Computed values

Compound  Space group  System  Functional  Remark  Result
SnRuSr2O6  I4/m  -  PBEsol  -  volume 12.7 Å³ per atom
In3RbC5  Amm2  -  LDA  doubtful  density of states within about 0.2 eV of the Fermi level 0.295 states/eV per atom
Al4P2AsSb  R3m  -  PW91  -  computed smallest direct gap 0.589 eV
AlGe2TaO6  Fm-3m  at 5 GPa  PBEsol  -  hole mass (harmonic mean over directions) 0.404 m_e